DFT results

HSE06+D3(BJ)//r2SCAN+rVV10 predicts that Mn_2/ZnO(10-10) (wurtzite, bare surface) (minimum-energy configuration found, non-reacted with the surface) (remark: the same calculation in r2SCAN+rVV10 missed its lab check; the program warned about an electronic state) has an E_b = (E_slab + n E_atom − E_cluster/slab)/n of 2.13 eV.